Formula, Symmetry, Method, Maximum magnetic moment on an individual atom [Bohr magnetons], Magnetization [T], "Lowest energy among non-FM spin configurations, referenced to FM [meV per magnetic atom]"
ZnFeSi2O6, #15, r2SCAN+U, 3.43, 0.00, -1
Ni2O2F, #2, r2SCAN, 1.58, 0.00, -8.6